Calculations on the etch step (*C)SiH3 + H(g) → *C• + SiH4(g) (H• breaking the last Si-C back bond, from the Si side; once the site has reacted with 2 H2) on H/4H-SiC(0001) at a coverage of one H on every surface Si site (cell area 0.98 nm²) with HSE06-D3(BJ)//r2SCAN+rVV10 (remark: this method missed its lab check on barriers; a lower path may exist; may include the relief of strain in an etched pit; on the hexagonally stacked one of this polytype's two terraces; semilocal DFT tends to lower or remove radicals' barriers) yield a backward barrier from the surface-bound products of 2.21 eV.
Calculations on vacancy-mediated vanadium diffusion in ruthenium silicide RuSi (space group Pm-3m) (substituting for Si, as a complex with a vacant Si site) with RPBE on r2SCAN geometries (remark: not checked against measurements; activation energies built on it missed their lab check) yield a highest transition-state energy among the impurity hops, referenced to the ground-state impurity–vacancy complex of 3.56 eV.
Calculations on rock salt AlN with P on 4.17% of the anion sites (unstrained Al₄₈P₂N₄₆ supercell) with r2SCAN+rVV10 (remark: this method missed its lab check) yield an energy referenced to the wurtzite polymorph of 398.9 meV per formula unit.
With HSE06+D3(BJ)//r2SCAN+rVV10, we obtain for the In_n cluster (n = 2) on silylated α-cristobalite SiO₂(101) (OSiMe3 coverage 2.4 nm⁻², OH coverage 2.4 nm⁻²) (unreacted with the surface) (remark: the same calculation in r2SCAN+rVV10 missed its lab check; may include a change of the surface itself; an atom lies within the surface; the flat form isn't level) an E_upright/heaped − E_flat of 0.08 eV.
Calculations on the reaction Ru(cyclo[CCHCHCHCHCH])(chd)* → Ru(chd)* + cyclo[CCHCHCHCHCH]* on Al/Ru-terminated RuAl(110) (chd: 1,3-cyclohexadiene) with harmonic transition-state theory on RPBE//rev-vdW-DF2 yield a log10 of the reverse rate constant in s⁻¹ at 300 °C, per site at unit coverages of 4.6.
Calculations on gaseous YO(OH) (name: hydroxooxoyttrium) with G0W0@ωB97X-D3(BJ)//ωB97X-D3(BJ) (remark: not checked against measurements) yield a binding energy of occupied level 1, counted from the highest, with levels of like energy grouped of 8.6 eV, a binding energy of occupied level 2, counted from the highest, with levels of like energy grouped of 9.0 eV, a binding energy of occupied level 3, counted from the highest, with levels of like energy grouped of 10.7 eV, a binding energy of occupied level 4, counted from the highest, with levels of like energy grouped of 15.0 eV, a binding energy of occupied level 5, counted from the highest, with levels of like energy grouped of 23.1 eV and a binding energy of occupied level 6, counted from the highest, with levels of like energy grouped of 28.3 eV.
Calculations on the NH₃* + Cl* → NH₂* + HCl* step on Al-terminated ZrAl₃(110) with the D0₂₃ structure with optB88-vdW//rev-vdW-DF2 (remark: the same calculation in rev-vdW-DF2 missed its lab check) yield an ETS − EIS, with the reactants adsorbed separately as the initial state of 1.55 eV.
With HSE06 on r2SCAN geometries, we obtain for an O atom (bonded to 4 Zn; 3.39 Å from the defect) at interstitial H (charge +1; as a hydroxyl; nearest metals Zn at 2.3 Å, Zn at 2.4 Å, Ga at 2.8 Å, Zn at 3.1 Å and Ga at 3.2 Å) in amorphous multicomponent oxide with In, Ga and Zn cations in a mole ratio of 1:1:2 (remark: such values missed their lab check; a learned potential made the glass) a ¹⁷O quadrupole coupling constant (C_Q) of -3.00 MHz.